Calculated properties

Ni4Ca3SrC4 (I-42m) was studied in HSE06 hybrid DFT, where its density of states within about 0.4 eV of the Fermi level equals 0.302 states/eV per atom, its highest zone-centre vibration of the computed cell equals 809.6 cm⁻¹ and its energy of mixing from CaNiC and SrNiC in the P42/mmc structure equals 4.828 meV/atom.

Within r2SCAN meta-GGA, SnPb3O (Pm-3m) is found to have a density of states within about 0.4 eV of the Fermi level of 0.266 states/eV per atom.

Within vdW-DF2, InCu5F8 (I-4) (remark: doubtful: it relaxed to a cell whose proportions differ from the given one's by over 8%) is found to have a density of states within about 0.4 eV of the Fermi level of 0.915 states/eV per atom.

Within SOGGA, Sn4AuCo (P4/mmm) is found to have a density of states within about 0.4 eV of the Fermi level of 0.495 states/eV per atom.

Pd4NiCoFe2P4 (I-42m) (strained +2.25% in shear between [100] and [001]) was studied in WC, where its density of states within about 0.4 eV of the Fermi level equals 0.393 states/eV per atom.

Within revTPSS, Al2Sn2Se3S (Fmm2) is found to have a density of states within about 0.4 eV of the Fermi level of 0.281 states/eV per atom.

Within DFT-LDA, hafnium ditelluride (P-3m1) is found to have a density of states within about 0.4 eV of the Fermi level of 0.323 states/eV per atom.

Within GGA-PBEsol, BaHfAu2Ga2 (Amm2) is found to have a density of states within about 0.4 eV of the Fermi level of 0.453 states/eV per atom.